Formula, Symmetry, System, Theory, Remark, Result
V₅MoFe₄(110) surface, No. 123, 6.2 Å thick, DFT (r2SCAN), doubtful, "near-Fermi-level density of states (DOS, window half-width ≈ 0.2 eV) 0.816 states/eV per atom; DOS spin polarization near EF -18.47 %; largest atomic spin magnetic moment 2.748 Bohr magnetons"
Pt₃Sb₂(110) surface, No. 72, 11.1 Å thick, hybrid DFT (HSE06), -, "near-Fermi-level density of states (DOS, window half-width ≈ 0.2 eV) 0.319 states/eV per atom"
SrZn₂Sn₂(010) surface, No. 11, 9.0 Å thick, r²SCAN+SOC, -, "near-Fermi-level density of states (DOS, window half-width ≈ 0.2 eV) 0.304 states/eV per atom"
Mo₆Ag(010) surface, No. 69, 8.8 Å thick, r²SCAN+D3(BJ)-ATM, -, "near-Fermi-level density of states (DOS, window half-width ≈ 0.2 eV) 0.853 states/eV per atom"
TaNiGa, P-62m, "(10-10) surface, 10.9 Å film", r²SCAN+rVV10, -, "near-Fermi-level density of states (DOS, window half-width ≈ 0.2 eV) 0.748 states/eV per atom"
ScAgGe, P-62m, -, DFT (LDA), -, "near-Fermi-level density of states (DOS, window half-width ≈ 0.2 eV) 0.192 states/eV per atom"
Ru4Co, -, "(0001) film, about 11 Å thick ({111} on the underlying cubic axes), with Ir for the outermost Ru", DFT (LDA), -, "near-Fermi-level density of states (DOS, window half-width ≈ 0.2 eV) 1.302 states/eV per atom; DOS spin polarization near EF 1.53 %; largest atomic spin magnetic moment 0.424 Bohr magnetons"
Pt3Pd2, -, "(110) film, about 8 Å thick ({100} on the underlying cubic axes), with Au for the outermost Pd", DFT (PBEsol), -, "near-Fermi-level density of states (DOS, window half-width ≈ 0.2 eV) 1.507 states/eV per atom"
LaZnAsN, P63mc, -, DFT (LDA), -, "near-Fermi-level density of states (DOS, window half-width ≈ 0.2 eV) 0.902 states/eV per atom"
Mn₂B(101) surface, No. 140, 4.7 Å thick, DFT (r2SCAN), doubtful, "near-Fermi-level density of states (DOS, window half-width ≈ 0.2 eV) 0.445 states/eV per atom; DOS spin polarization near EF 1.54 %; largest atomic spin magnetic moment 3.514 Bohr magnetons"
Y₃AuAl₃Si₂, No. 189, -, r²SCAN+SOC, -, "near-Fermi-level density of states (DOS, window half-width ≈ 0.2 eV) 0.476 states/eV per atom"
Co₃Zn₂Ge₂, -, "(0001)-cut slab, film thickness ~13 Å, plane indexed on the ordered lattice, Ag replacing the outermost Zn atoms", vdW-DF2, -, "near-Fermi-level density of states (DOS, window half-width ≈ 0.2 eV) 0.728 states/eV per atom"
Sr₃RhN₃(0001) surface, No. 176, 10.5 Å thick, DFT (PBEsol), -, "near-Fermi-level density of states (DOS, window half-width ≈ 0.2 eV) 0.875 states/eV per atom"
WSiC₂(112̄0) surface, No. 160, 4.6 Å thick, DFT (r2SCAN), -, "near-Fermi-level density of states (DOS, window half-width ≈ 0.2 eV) 0.429 states/eV per atom"
Nb₅TiC₆(010) surface, No. 12, 9.4 Å thick, BEEF-vdW, -, "near-Fermi-level density of states (DOS, window half-width ≈ 0.2 eV) 0.414 states/eV per atom"
YNi₂CuGa₄, No. 166, -, r²SCAN+rVV10, -, "near-Fermi-level density of states (DOS, window half-width ≈ 0.2 eV) 0.413 states/eV per atom"
SiTe, No. 166, "nanosheet, layer count 3", hybrid DFT (HSE06), -, "near-Fermi-level density of states (DOS, window half-width ≈ 0.2 eV) 0.100 states/eV per atom"
HfPd4Au4, I4/mmm, "(110) surface, 12.2 Å film", vdW-DF3-opt2, -, "near-Fermi-level density of states (DOS, window half-width ≈ 0.2 eV) 0.287 states/eV per atom"
Ti₂Ta₂C₃(001) surface, No. 12, 10.4 Å thick, DFT (PBEsol), -, "near-Fermi-level density of states (DOS, window half-width ≈ 0.2 eV) 0.544 states/eV per atom"
SrSn₅(010) surface, No. 71, 6.9 Å thick, DFT (r2SCAN), doubtful, "near-Fermi-level density of states (DOS, window half-width ≈ 0.2 eV) 0.489 states/eV per atom"
Cu2Sn3, P63/mmc, -, r²SCAN+rVV10, -, "near-Fermi-level density of states (DOS, window half-width ≈ 0.2 eV) 0.379 states/eV per atom"
Mg₂InN, -, "(112̄0)-cut slab, slab thickness of about 8 Å, surface indexed in the ordered cell", DFT (r2SCAN), doubtful, "near-Fermi-level density of states (DOS, window half-width ≈ 0.2 eV) 0.249 states/eV per atom"
TiMo₃(010) surface, No. 65, 9.0 Å thick, DFT (PBEsol), doubtful, "near-Fermi-level density of states (DOS, window half-width ≈ 0.2 eV) 1.105 states/eV per atom"
HfTiPdCu(110) surface, No. 99, 9.1 Å thick, hybrid DFT (HSE06), -, "near-Fermi-level density of states (DOS, window half-width ≈ 0.2 eV) 0.505 states/eV per atom"
Ag₆Al, -, "(101)-cut slab, film thickness ~9 Å, {771}-oriented with respect to the parent cubic axes, Zn in place of the outermost Ag", DFT (r2SCAN), -, "near-Fermi-level density of states (DOS, window half-width ≈ 0.2 eV) 0.303 states/eV per atom"
NbRuNiAl, F-43m, "(110) surface, 10.7 Å film", DFT (PBEsol), -, "near-Fermi-level density of states (DOS, window half-width ≈ 0.2 eV) 0.884 states/eV per atom"
La2AlSi, Amm2, "(010) surface, 11.2 Å film", hybrid DFT (HSE06), -, "near-Fermi-level density of states (DOS, window half-width ≈ 0.2 eV) 0.770 states/eV per atom"
PtNiCu₃(010) surface, No. 44, 5.3 Å thick, DFT (PBEsol), -, "near-Fermi-level density of states (DOS, window half-width ≈ 0.2 eV) 1.007 states/eV per atom; DOS spin polarization near EF -38.15 %; largest atomic spin magnetic moment 0.537 Bohr magnetons"
SnTe3, P4/mmm, "(110) surface, 9.4 Å film", DFT (LDA), -, "near-Fermi-level density of states (DOS, window half-width ≈ 0.2 eV) 0.404 states/eV per atom"
FeRh4Si2, R-3m, "(10-11) surface, 10.4 Å film", vdW-DF-C09, -, "near-Fermi-level density of states (DOS, window half-width ≈ 0.2 eV) 0.634 states/eV per atom; DOS spin polarization near EF -15.17 %; largest atomic spin magnetic moment 3.074 Bohr magnetons"
Ca₃MgAg₂(101) surface, No. 123, 10.4 Å thick, hybrid DFT (HSE06), -, "near-Fermi-level density of states (DOS, window half-width ≈ 0.2 eV) 0.590 states/eV per atom"
Ni3Al, Pmmn, "(001) surface, 4.3 Å film", DFT (LDA), -, "near-Fermi-level density of states (DOS, window half-width ≈ 0.2 eV) 1.379 states/eV per atom"